PtAl2 (Fm-3m), interstitial N, most stable site, N next to 4 Al, host Pt displaced off the lattice sites; r²SCAN; shortest N-Al distance 1.97 Å; distance of N from the nearest ideal Pt site (a vacated one) 1.03 Å
CuAl2 (I4/mcm), Ru-N pair (Ru on Cu's site and interstitial N), θ phase structure, 96-site supercell, 5.71 Å apart, sharing no host neighbours, N beside 4 Al; r²SCAN; shortest N-Al distance 1.88 Å